α-manganese(II) sulfide (001), 5.1 Å film
functional: DFT (PBE)
remark: not the ground state
density of states within about 0.2 eV of the Fermi level: 0.361 states/eV per atom
spin polarisation near the Fermi level: -32.40 %
largest spin moment on one atom: 4.161 μB

LaO (lanthanum monoxide) [Fm3̄m], (110) surface plane, 9.0 Å film
functional: PBE+D3
density of states within about 0.2 eV of the Fermi level: 0.611 states/eV per atom